DFT results

AuF4Na in I4/mcm by G0W0 from r2SCAN (with r2SCAN's spin-orbit coupling added) => calculated least direct gap by G0W0 with spin-orbit coupling 6.28 eV, calculated excess of the least direct gap over the band gap by G0W0 with spin-orbit coupling 0.00 eV
Cl3CsNb in P63/mmc by DFT (r2SCAN) => formation energy -1.74 eV/atom
Be3Cl2H4 in P1 by hybrid DFT (HSE06) => calculated band gap 6.07 eV
Na2LaSiO4F in I4/mcm by DFT (PBEsol) => density 4.59 g/cm³
Rb2SnSb2Se6 in P-3 by r2SCAN+rVV10 => net magnetic moment 0.00 μB/atom
Br6InLi3 in C2/m by r2SCAN+rVV10 => density 4.11 g/cm³, energy above competing phases 27 meV/atom, cohesive energy 3.06 eV/atom
CaNiO6Si2 in C2/c by DFT (r2SCAN) => calculated band gap 3.42 eV
FeO3Ti in Cc by r2SCANh => calculated least direct gap 1.68 eV, density 4.89 g/cm³; vs experiment: FeO3Ti (ilmenite, R-3): density 4.7 g/cm³ (from specific gravity)